When RbAgS3 (C2/c) is calculated with DFT-HSE06, the average distance from Rb to its 20 nearest neighbors is 4.088 angstrom.